crystal; system; functional; remark; workfunction [eV]
NbSSe; 2D slab; PBE+SOC; doubtful; 5.82